diamond-cubic Ge, vacancy–F defect pair ($\mathrm{V_{Ge}}$–$\mathrm{F_{i}}$), experimental lattice constants, q = -3 by r2SCAN (remark: such values missed their lab check; one k-point can split like atoms by about 0.3 eV) → initial-state ΔBE(Ge 2p) vs. defect-free crystal (single atom at r = 3.9 Å from defect center) -0.71 eV, initial-state Ge 2p core-level binding-energy shift relative to the perfect crystal, averaged over 3 atoms 4.0 Å from the defect center -0.72 eV, initial-state Ge 2p core-level binding-energy shift relative to the perfect crystal, averaged over 2 atoms 4.2 Å from the defect center -0.44 eV, initial-state ΔBE(Ge 2p) vs. defect-free crystal (single atom at r = 4.4 Å from defect center) -0.84 eV, initial-state Ge 2p core-level binding-energy shift relative to the perfect crystal, averaged over 2 atoms 4.5 Å from the defect center -0.80 eV